Simulation summary

Calculations on a tellurium-on-sulfur substitution in a sheet of InGeS3 (16.7% Te) with r2SCAN meta-GGA (remark: doubtful) yield an electron affinity of 4.56 eV.

Calculations on a neutral ruthenium vacancy (site 1 of 3) in La2Ru3CoGa4 in P-4m2 (30-atom cell) with HSE06 hybrid DFT yield a density of states within about 0.4 eV of the Fermi level of 0.453 states/eV per atom.

Calculations on CaCuO2 (110) in Cmmm (13.5 Å film) with HSE06 hybrid DFT (remark: doubtful: it includes the strain energy of another functional's geometry) yield a surface energy of 1.26 J/m².

With GAM, we obtain for RhNi3 (100) in Pmmn (8.2 Å film) a work function of 4.82 eV.